Formula  Symmetry  System  Theory  E_form [eV]
SrNiSnGe₂  I4mm, No. 107  point defect Sn(Ge)×, 25-atom supercell, referenced to the pure elements  r²SCAN  0.1